First-principles data

compound  symmetry  theory  shear modulus of elasticity [GPa]  Young's modulus E [GPa]
LiNbO3-type ZnSnO3  R3c  DFT (PBEsol)  76  201
Cu2TeBr  P4mm  r2SCAN meta-GGA  8  21
Ca3PtZn2  Pnma  r2SCAN meta-GGA  17  46
CrB-type ScSi  Cmcm  r2SCAN meta-GGA  76  185